P on Cu's site in amorphous Cu50Ta50, mean over sites; DFT (r2SCAN) (remark: not checked against measurements; a learned potential made the glass; only 1 site gave a value; sites were chosen for an easy hop of the host's atom); solute–vacancy binding energy for an adjacent Cu vacancy (positive = attraction) 0.18 eV; hopping barrier to a neighbouring vacant Cu site 1.71 eV
K on Cu's site in amorphous Cu50Zr50, mean over sites; PBEsol on r2SCAN geometries (remark: not checked against measurements; a learned potential made the glass; some hops differ from the host atom's; only 1 site gave a value; sites were chosen for an easy hop of the host's atom); solute–vacancy binding energy for an adjacent Cu vacancy (positive = attraction) 0.18 eV